Formula & Symmetry & Case & Theory & Remark & Result \\
\hline
bare α-Al2O3(0001) & - & N atom (bonded to 2 H and N, and to Al of the surface) of intact adsorbed N2H4, coverage 0.73 per nm² & HSE06 ΔSCF on r2SCAN+rVV10 geometries & not checked against measurements & N 1s BE shift (reference: N attached to N and 2 H in N2H4 vapor) 1.23 eV \\
the reaction RhCl* + H* → Rh* + HCl* on Rh(111) & - & - & RPBE//rev-vdW-DF2 & this method puts whole depositions too far uphill & reaction energy at infinite separation of the adsorbed species 1.36 eV \\
interstitial H in amorphous In-Ga-Zn oxide (In:Ga:Zn = 1:3:2) & - & 168-atom sample no. 8 & HSE06 + transition-state theory with r2SCAN prefactors & a learned potential made the glass; the activation energy is too high, to judge by measurements & common logarithm of the defect's effective diffusion coefficient in cm² s⁻¹, 100 °C, E_F = E_C, trapping at charge -1 included -17.3; common logarithm of the defect's effective diffusion coefficient in cm² s⁻¹, 200 °C, E_F = E_C, trapping at charge -1 included -13.9; common logarithm of the defect's effective diffusion coefficient in cm² s⁻¹, 300 °C, E_F = E_C, trapping at charge -1 included -11.8; common logarithm of the defect's effective diffusion coefficient in cm² s⁻¹, 400 °C, E_F = E_C, trapping at charge -1 included -10.3 \\
Ti silicate Ti-O bond cleavage by HF (Ti(OH)3-OSi(OH)3 cluster, water as solvent) & - & plus 3 explicit H2O, etchant conc. 1 M, route beginning with attachment of the incoming group to the metal & ωB97M-V/C-PCM//B3LYP-D4 & this method missed its lab check; includes the metal's uptake of water; the metal may hold too few waters; forms with a further bridge, which can be much lower, were left out & relative Gibbs energy of the post-reaction complex (25 °C, separated reactants as zero) 1.7 kJ/mol \\
hexagonal pentatitanium trisilicide & P63/mcm, No. 193 & off-center substitutional Cl at the Ti site, 4d Wyckoff site of Ti & GGA-PBEsol & not checked against measurements & relative formation energy of Cl (most stable site = 0) under extreme Ti-rich conditions, at which a native defect forms at no energy cost 5.86 eV; relative formation energy of Cl (most stable site = 0) under extreme Si-rich conditions, at which a native defect forms at no energy cost 4.44 eV; formation energy relative to the most stable Cl site, at the midpoint of the chemical potential range 5.15 eV \\
perovskite SrTiO3 with 3 Zr for Ti in 8 formula units & - & one quasi-random cell, stress-free, space group P1, pseudocubic axes a ≤ b ≤ c, single domain at 0 K and fixed strain & GGA-PBEsol & the same calculation in r2SCAN+rVV10 missed its lab check; the cell is polar, so this may be a frozen ferroelectric's response; omits the quantum motion that keeps real SrTiO3 non-polar & directionally averaged static relative permittivity ε_r 68.9; ε_s along a 68.4; static dielectric tensor component ε_bb 68.9; static dielectric constant along c 69.5 \\
gas-phase reaction Ir(MeCp)(chd) → Ir(cyclo[CH2CHCHCHCHCH])(MeCp) + H & - & chd: 1,3-cyclohexadiene & PBE0-D3(BJ) & not checked against measurements & ΔH_r(T = 298 K) 361.0 kJ/mol; molar reaction entropy at 298 K, 1 bar 124 J/(mol K) \\
HCOOH* + F* → HCOO* + HF* on Mo(110) (10.7 F/nm² precoverage) & - & periodic surface cell of 1.12 square nanometres & RPBE//rev-vdW-DF2 & not checked against measurements; the layer rearranges into a higher form than its reference, and a lower one may exist; an adsorbed state may be short-lived; the layer has a lower arrangement that the search missed & reaction energy at infinite separation of the adsorbed species 0.17 eV \\
α-cristobalite SiO2(101) surface with 4.9 single silanols/nm² & - & etch step (*O)3Ti(OH) + HCl(g) → (*O)3TiCl + H2O(g) (HCl replacing OH; Ti in place of the reacting Si atom), lateral cell size: 1.63 nm² & HSE06-D3(BJ)//r2SCAN+rVV10 with a CCSD(T) cluster correction & r2SCAN+rVV10 missed its lab check on barriers; a higher saddle may lie on the way; the saddle covers only a later part of the step & ΔE‡ relative to the initial state of the path 0.30 eV; transition state energy E_TS referenced to the free reactants -0.59 eV; overall energy barrier (largest increase from any state to a subsequent one, including desorption) 0.61 eV \\
clean Ru(0001) surface & - & reaction HfCl4 → HfCl3* + Cl* at a full inhibitor layer of acetylacetone (enol) (bound by Hacac → C5H7O2* + ½ H2; 2.5 per nm²), less one molecule per cell,, 10 Pa gas pressure, 1.57 nm² cell & transition-state theory on r2SCAN+rVV10 & not checked against measurements; with estimated vibrations & log₁₀ of the net reaction rate per surface site (s⁻¹) at 150 °C, side reactions ignored 4.2; log₁₀ of the net reaction rate per surface site (s⁻¹) at 250 °C, side reactions ignored 4.1; log₁₀ of the net reaction rate per surface site (s⁻¹) at 350 °C, side reactions ignored 4.1 \\
4H-silicon carbide & P63mc, No. 186 & pair made of silicon-site phosphorus and a vacancy on the carbon sublattice (PSi–VC), 4H polytype, charge +2, spin 1/2, on the quasi-cubic site of C and the quasi-cubic site of Si, about C3v symmetry, nucleus: Si with 4 C at 1.88 to 1.89 Å, 4.43 Å from the atom with the most spin, mean of 3 alike & PBEsol on HSE06 geometries & the isotropic part lacks core polarization & ²⁹Si isotropic hyperfine coupling constant -6.61 MHz; A_dip(²⁹Si) (A∥ = A_iso + 2A_dip) -0.28 MHz \\
zinc-blende GeSi & - & germanium-site ruthenium (RuGe), ordered cell, neutral defect density 1e20 cm⁻³ & r2SCAN + T-matrix and Boltzmann transport & this method missed its lab check; the real, disordered material conducts heat much less well & mean phonon-defect scattering rate τ⁻¹ at a frequency of 0.5 THz 0.0062 ns⁻¹; mean phonon-defect scattering rate τ⁻¹ at a frequency of 1 THz 0.094 ns⁻¹; mean phonon-defect scattering rate τ⁻¹ at a frequency of 1.5 THz 0.46 ns⁻¹; mean phonon-defect scattering rate τ⁻¹ at a frequency of 2 THz 1.8 ns⁻¹; mean phonon-defect scattering rate τ⁻¹ at a frequency of 3 THz 48 ns⁻¹; mean phonon-defect scattering rate τ⁻¹ at a frequency of 4 THz 37 ns⁻¹ \\
second transition state for cleavage of the Si–N bond in the SiCN cluster model Si(CH2SiH3)(OH)2-NHSiH3 by OH⁻ in water & - & 3 further explicit waters, etchant at 1 mol/L, associative path; at this point: Si-N breaks and H transfer & ωB97M-V/SMD//B3LYP-D4 & - & Wiberg bond index (WBI) for the Si-N bond to the departing group 0.46; partial charge on the central Si from IAO population analysis 1.73 e; IAO-derived partial atomic charge on the N being displaced -1.06 e \\
reaction TiCpCl3(g) + 3 Al(CH3)3(g) + 9/2 H2(g) → TiAl(s) + AlCp(g) + AlCl3(g) + 9 CH4(g) & - & - & rev-vdW-DF2 & this method missed its lab check, putting depositions too far uphill & electronic reaction energy ΔE_r -4.28 eV; Gibbs free energy of reaction at 200 °C and 1 bar partial pressure of each gas -4.34 eV; Gibbs free energy of reaction at 300 °C and 1 bar partial pressure of each gas -4.49 eV; Gibbs free energy of reaction at 400 °C and 1 bar partial pressure of each gas -4.61 eV \\
a single Mo adatom on Cu(111) with Ag in a quarter of its top layer & - & - & transition-state theory on RPBE with r2SCAN+rVV10's prefactor & not checked against measurements; the added element's arrangement is assumed & jump rate per path along the easiest diffusion direction at 25 °C 3.7e+06 s⁻¹; jump rate per path along the easiest diffusion direction at 100 °C 5.3e+07 s⁻¹; jump rate per path along the easiest diffusion direction at 250 °C 1.1e+09 s⁻¹; jump rate per path along the easiest diffusion direction at 400 °C 6e+09 s⁻¹ \\
electron-induced loss of a singly charged bromine cation from gas-phase SiF2BrI leaving neutral SiF2I and 2 free electrons & - & - & ωB97M-V//ωB97X-D3(BJ) & not checked against measurements & thermochemical onset at 0 K 15.71 eV \\
2H-WSe2 & P63/mmc & interstitial K & DD-RSH-CAM + a hydrogenic model with r2SCAN's band mass & a lower state may be missing; this method missed its lab check & ε(0/+1) − E_v 1.45 eV; E_c − ε(0/+1) 0.06 eV \\
O atom transfer from adsorbed CH3CO to the Al-terminated RuAl(100) surface, leaving CH3C* & - & - & harmonic transition-state theory on optB88-vdW//rev-vdW-DF2 & the same calculation in rev-vdW-DF2 missed its lab check on barriers & log10 k_fwd (s⁻¹) at 200 °C 6.8; log10 k_fwd (s⁻¹) at 300 °C 7.8; log10 k_fwd (s⁻¹) at 400 °C 8.5; common logarithm of the rate constant of the back reaction in s⁻¹ per site, at 300 °C and unit coverages 8.5 \\
a-In-Ga-Zn-O (In:Ga:Zn = 3:1:1) containing an H_i defect & - & mean across sites & HSE & a learned potential made the glass; probably too shallow; leaves out levels buried in the valence band, so may be too shallow & occupied H single-particle level referenced to the conduction band edge, charge -1 -1.75 eV \\
a free-standing (100) film of 6 cation layers cut from antipolar orthorhombic (Pbca) HfO2 & - & indexed on a 10.0 × 5.2 × 5.0 Å cell, at -3% biaxial strain, bare & one-shot HSE06 on r2SCAN+rVV10 orbitals and geometries & not checked against measurements; it may have no barrier to the lower form; only metastable & surface formation energy (mean of both faces, relative to the equally strained crystal) 1.9 J/m2; E_rel (ref. bulk m-phase, P21/c, at zero strain) 647.8 meV per cation \\
Σ9 (114)[1-10] symmetric tilt grain boundary in diamond-cubic C & - & - & r²SCAN & not checked against measurements; a lower structure may exist & σ_GB (grain boundary energy) 2.494 J/m2; interfacial excess volume per unit area 0.30 Å \\
rhombohedral Zr2Be17 & R-3m, No. 166 & structure optimized with r2SCAN & HSE & - & average carrier speed at the Fermi level 7.26 ×10⁵ m/s \\
isolated neutral Ge–Pd diatomic system & - & lowest electronic state found, interaction energy divided by the bare nuclear Coulomb repulsion & scalar-relativistic r2SCAN & not checked against measurements & Coulomb screening function at an internuclear distance of 0.7 Å 0.0222; Coulomb screening function at an internuclear distance of 0.8 Å 0.0155; Coulomb screening function at an internuclear distance of 0.9 Å 0.0110; Coulomb screening function at an internuclear distance of 1 Å 0.00766; Coulomb screening function at an internuclear distance of 1.1 Å 0.00521; Coulomb screening function at an internuclear distance of 1.2 Å 0.00345 \\
tetragonal PbTiO3(001) film (space group P4mm) between two short-circuited SrO-terminated SrRuO3(001) electrodes & - & 17 cation planes thick, ending in TiO2, cubic perovskite SrRuO3 strained to fit the film, abrupt single-domain model, with Hf in place of all the outermost cations at its top interface, polarized away from the top interface & RPBE on r2SCAN+rVV10 geometries & not checked against measurements; sensitive to spin; carriers spilled into the film in r2SCAN+rVV10, so barriers and fields reflect a pinned band edge, not the interface; sensitive to spin in the reference capacitor; carriers spilled into the film in r2SCAN+rVV10, so barriers and fields reflect a pinned band edge, not the interface in the reference capacitor & change in the top electron barrier on going from the stoichiometric to the off-stoichiometric interface -0.37 eV \\
the gas-phase dissociative electron attachment e⁻ + SnF4(PMe3) → SnF3(PMe3)⁻ (as loosely held pieces) + F & - & - & r2SCAN-D4//ωB97X-D3(BJ) & not checked against measurements & thermochemical onset at 0 K 1.57 eV \\
SiHF2-SiH3 dissolved in water & - & initial state, bond at the dash not yet attacked & B3LYP-D4/C-PCM & - & Si(central)–Si(leaving) bond length 2.346 Å \\
isolated neutral H–Ar diatomic system & - & zero of energy at infinitely separated atoms, lowest electronic state obtained & scalar-relativistic CCSD(T) & not checked against measurements & energy relative to the separated atoms at R = 0.6 Å 39.85 eV; energy relative to the separated atoms at R = 0.7 Å 23.63 eV; energy relative to the separated atoms at R = 0.8 Å 14.63 eV; energy relative to the separated atoms at R = 0.9 Å 9.621 eV; energy relative to the separated atoms at R = 1 Å 6.780 eV; energy relative to the separated atoms at R = 1.1 Å 5.006 eV \\
koutekite (Cu5As2) & - & r2SCAN-relaxed structure, c < a < b & LAK + Boltzmann transport with a constant mean free path & the same calculation in r2SCAN missed its lab check & initial slope dρ_H/dB of the ordinary Hall resistivity for B ∥ a at 295 K (negative if electron-like) 1.04 ×10⁻¹⁰ m³/C; ordinary R_H (B ∥ b, B → 0, 295 K) 1.18 ×10⁻¹⁰ m³/C; ordinary weak-field Hall coefficient at 295 K with the field along the c axis (negative for electron-like carriers) 1.61 ×10⁻¹⁰ m³/C; ordinary Hall effect (OHE) coefficient averaged over orientations at 295 K (weak field, negative for electrons) 1.27 ×10⁻¹⁰ m³/C \\
orthorhombic titanium monosilicide & Pnma, No. 62 & [010](001) slip, cut between planes with d = 1.28 Å, axes chosen so that a > c > b & r²SCAN & not checked against measurements; this method probably overstates the magnetism & γ_us (normal relaxation only) 3113 mJ/m²; fractional slip displacement at the energy maximum, relaxed only along the plane normal 0.5; theoretical shear strength from the maximum slope of the γ-surface slip path, with relaxation only perpendicular to the slip plane 26.94 GPa \\
gas-phase reaction Ga(OEt)3 + NH3 → Ga(NH2)(OEt)2 + EtOH & - & - & PBE0-D3(BJ) & not checked against measurements & 298 K reaction enthalpy 16.2 kJ/mol; ΔS of reaction at T = 298 K and p = 1 bar 36 J/(mol K) \\
Ti3P-type Nb3Si & P42/n, No. 86 & - & r2SCAN+rVV10//rev-vdW-DF2 & - & ΔH_f(298 K), harmonic approximation -0.487 eV per atom \\
monoclinic IGZO & P2/m, No. 10 & gallium-site rhenium (ReGa), ordered-cation model, N↑ − N↓ equivalent to 2 μB at q = +2 and 3 μB at q = +1 & DD-r2SCAN & - & total mass-weighted distortion ΔQ (+2/+1) 3.75 amu^½ Å; peak atomic displacement for the +2/+1 charge-state pair 0.21 Å \\